Simulation summary

ZnTe (F-43m) with As on 6.25% of the Te sites (1.1×10²¹ cm⁻³), periodic array of neutral dopants, at the undoped r2SCAN+rVV10 lattice, no spin-orbit coupling
functional: HSE06 on r²SCAN geometries
remark: not checked against measurements
number of valence-band holes per acceptor: 1
calculated intrinsic band gap of the host material: 2.283 eV

WS2 (2H polytype, P63/mmc) containing 5.7×10²⁰ V atoms per cm³ on 3.12% of its W lattice sites, layered bulk, neutral dopants in a periodic supercell, undoped r2SCAN+rVV10 lattice parameters, without SOC
functional: HSE06 on r²SCAN+rVV10 geometries
remark: not checked against measurements
number of valence-band holes per acceptor: 1
calculated intrinsic band gap of the host material: 1.576 eV

bulk BAs (F-43m) in which Ge substitutes for 6.25% of the As (N_Ge = 2.3×10²¹ cm⁻³), periodic dopants in the neutral charge state, lattice vectors of the r2SCAN-relaxed undoped host, spin-orbit effects omitted
functional: HSE06 on r²SCAN geometries
remark: not checked against measurements
number of valence-band holes per acceptor: 1
calculated intrinsic band gap of the host material: 1.825 eV

bulk ZnTe (F-43m) in which Na substitutes for 6.25% of the Zn (N_Na = 1.1×10²¹ cm⁻³), ordered neutral dopants, r2SCAN+rVV10 lattice parameters of the pristine host, spin-orbit coupling neglected
functional: HSE06 on r²SCAN geometries
remark: not checked against measurements
number of valence-band holes per acceptor: 1
calculated intrinsic band gap of the host material: 2.283 eV

AlP (F-43m) with C on 6.25% of the P sites (1.5×10²¹ cm⁻³), periodic array of neutral dopants, at the undoped r2SCAN lattice, no spin-orbit coupling
functional: r²SCAN
remark: not checked against measurements
number of valence-band holes per acceptor: 1

InAs (F-43m) with Ca on 6.25% of the In sites (1.1×10²¹ cm⁻³), periodic array of neutral dopants, at the undoped r2SCAN+rVV10 lattice, no spin-orbit coupling
functional: HSE06 on r²SCAN geometries
remark: not checked against measurements
number of valence-band holes per acceptor: 1
calculated intrinsic band gap of the host material: 0.377 eV

2H-phase MoSe2 (P63/mmc) with 6.25% substitution of Sb for Se (dopant density 2.0×10²¹ cm⁻³), layered bulk, neutral dopants in a periodic supercell, undoped r2SCAN+rVV10 lattice parameters, without SOC
functional: LAK on r²SCAN+rVV10 geometries
remark: not checked against measurements
number of valence-band holes per acceptor: 1

AlSb (F-43m) with Cd replacing 3.12% of the Al atoms (5.4×10²⁰ cm⁻³), ordered neutral dopants, r2SCAN+rVV10 lattice parameters of the pristine host, spin-orbit coupling neglected
functional: LAK on r²SCAN geometries
remark: not checked against measurements
number of valence-band holes per acceptor: 1

MoSe2 (2H polytype, P63/mmc) containing 6.7×10²⁰ Sb atoms per cm³ on 2.08% of its Se lattice sites, layered bulk, neutral dopants in a periodic supercell, undoped r2SCAN+rVV10 lattice parameters, without SOC
functional: LAK on r²SCAN+rVV10 geometries
remark: not checked against measurements
number of valence-band holes per acceptor: 1

InSb (F-43m) with Be replacing 3.12% of the In atoms (4.5×10²⁰ cm⁻³), ordered neutral dopants, r2SCAN+rVV10 lattice parameters of the pristine host, spin-orbit coupling neglected
functional: LAK on r²SCAN geometries
remark: not checked against measurements
number of valence-band holes per acceptor: 1

GaAlAs2 (P-4m2) with Mg on 3.12% of the Ga sites (3.4×10²⁰ cm⁻³), ordered alloy, periodic array of neutral dopants, at the undoped r2SCAN lattice, no spin-orbit coupling
functional: TASK on r²SCAN geometries
remark: not checked against measurements
number of valence-band holes per acceptor: 1

InAs (F-43m) with Hg replacing 3.12% of the In atoms (5.6×10²⁰ cm⁻³), ordered neutral dopants, r2SCAN+rVV10 lattice parameters of the pristine host, spin-orbit coupling neglected
functional: TASK on r²SCAN geometries
remark: not checked against measurements
number of valence-band holes per acceptor: 1

CdTe (F-43m) with As replacing 3.12% of the Te atoms (4.5×10²⁰ cm⁻³), ordered neutral dopants, r2SCAN+rVV10 lattice parameters of the pristine host, spin-orbit coupling neglected
functional: r²SCAN
remark: not checked against measurements
number of valence-band holes per acceptor: 1

AlP (F-43m) with Mg replacing 1.56% of the Al atoms (3.8×10²⁰ cm⁻³), periodic dopants in the neutral charge state, lattice vectors of the r2SCAN-relaxed undoped host, spin-orbit effects omitted
functional: TASK on r²SCAN geometries
remark: not checked against measurements; one dopant per cell can't show mixed charge states
number of valence-band holes per acceptor: 1

WS2 (2H polytype, P63/mmc) containing 3.7×10²⁰ Sb atoms per cm³ on 1% of its S lattice sites, layered bulk, neutral dopants in a periodic supercell, undoped r2SCAN+rVV10 lattice parameters, without SOC
functional: LAK on r²SCAN+rVV10 geometries
remark: not checked against measurements
number of valence-band holes per acceptor: 1

1.4×10²¹ cm⁻³ Cd-doped InAlP2 (P-4m2 host, In-site dopant fraction 12.5%), chemically ordered alloy, periodic neutral impurities, r2SCAN lattice of the undoped host, spin-orbit coupling neglected
functional: LAK on r²SCAN geometries
remark: not checked against measurements
number of valence-band holes per acceptor: 1

crystalline Si3Ge (P-4m2) with 7.5×10²⁰ cm⁻³ of Zn impurities at 2.08% Si-site occupancy, long-range-ordered alloy, q = 0 dopant with periodic images, nearest neighbors 2 Si and 2 Ge, r2SCAN lattice of the undoped host, site point group mm2, no SOC
functional: HSE06 on r²SCAN geometries
remark: not checked against measurements; another form is close in energy, and other methods may prefer it; one dopant per cell can't show mixed charge states
number of valence-band holes per acceptor: 2

InSb (F-43m) with Ge on 6.25% of the Sb sites (9.0×10²⁰ cm⁻³), periodic array of neutral dopants, at the undoped r2SCAN+rVV10 lattice, no spin-orbit coupling
functional: HSE06 on r²SCAN geometries
remark: not checked against measurements
number of valence-band holes per acceptor: 1
calculated intrinsic band gap of the host material: 0.320 eV

bulk BP (F-43m) in which Be substitutes for 6.25% of the B (N_Be = 2.7×10²¹ cm⁻³), periodic dopants in the neutral charge state, lattice vectors of the r2SCAN-relaxed undoped host, spin-orbit effects omitted
functional: HSE06 on r²SCAN geometries
remark: not checked against measurements
number of valence-band holes per acceptor: 1
calculated intrinsic band gap of the host material: 1.962 eV

GaP (F-43m) with Be replacing 3.12% of the Ga atoms (7.7×10²⁰ cm⁻³), periodic dopants in the neutral charge state, lattice vectors of the r2SCAN-relaxed undoped host, spin-orbit effects omitted
functional: LAK on r²SCAN geometries
remark: not checked against measurements
number of valence-band holes per acceptor: 1

bulk GaSb (F-43m) in which Cd substitutes for 6.25% of the Ga (N_Cd = 1.1×10²¹ cm⁻³), ordered neutral dopants, r2SCAN+rVV10 lattice parameters of the pristine host, spin-orbit coupling neglected
functional: r²SCAN
remark: not checked against measurements
number of valence-band holes per acceptor: 1